Calculated properties

cubic lithium iodide by r²SCAN+rVV10 → TO phonon frequency at Γ 145 cm⁻¹ [experiment: zone-centre TO phonon = 144 cm⁻¹ (NaCl structure)]